DFT results

With vdW-DF2, we obtain for a neutral Sr vacancy in Sr2MgRhO6 in I4/m (30-atom cell) (remark: not the ground state) an average DOS within approximately ±0.4 eV of the Fermi level of 0.711 states/eV per atom, an electron spin polarization in an energy window around E_F of -0.34 %, a net spin magnetization integrated over the cell of 3.691 Bohr magnetons and a largest single-site spin moment (m_max) of 1.046 Bohr magnetons.

Calculations on La4 Po3 Te1 in Pm-3m with PET-MAD-S 1.6 (machine-learned potential) yield a highest zone-center phonon frequency of the computed cell of 126.0 1/cm and an enthalpy of mixing ΔH_mix from the Fm-3m end members LaPo and LaTe of 12.37 meV per atom.

With r2SCAN meta-GGA, we obtain for Ba3 O2 P2 Se6 in P-3m1 a bulk modulus B of 30 GPa.

Calculations on neutral interstitial lithium (Li_i) in Ag1 As1 Cu1 O4 in I-4 (28-atom cell) with r2SCAN+D4 yield a net spin magnetization integrated over the cell of 3 Bohr magnetons and a largest single-site spin moment (m_max) of 0.510 Bohr magnetons.